Calculated properties

CuInF4 [C2/m], -0.8% biaxial strain in the (001) plane
functional: PET-OMat-S+D3(BJ) (machine-learned potential)
atomic volume: 14.2 Å³ per atom